AlN (aluminum nitride), Hf-on-Al substitution next to a N-site vacancy, charge 0, spin 1, about Cs symmetry, nucleus: N with 4 Al at 1.87 to 1.91 Å, 3.57 Å from the atom with the most spin, mean of 2 alike / hybrid DFT (HSE06) / principal ¹⁴N hyperfine value (smallest in size) 8.79 MHz / principal ¹⁴N hyperfine value (middle in size) 8.83 MHz / principal ¹⁴N hyperfine value (largest in size) 12.7 MHz / core-polarization part of the isotropic ¹⁴N hyperfine coupling -1.06 MHz
BN [F-43m], Mg on B's site next to interstitial H, charge -1, spin 1/2, about C3v symmetry, nucleus: N with 4 B at 1.54 to 1.61 Å, 1.83 Å from the atom with the most spin, mean of 3 alike / hybrid DFT (HSE06) (remark: this charge is never the stable one) / principal ¹⁴N hyperfine value (smallest in size) 20.7 MHz / principal ¹⁴N hyperfine value (middle in size) 21.0 MHz / principal ¹⁴N hyperfine value (largest in size) 30.0 MHz / core-polarization part of the isotropic ¹⁴N hyperfine coupling -2.33 MHz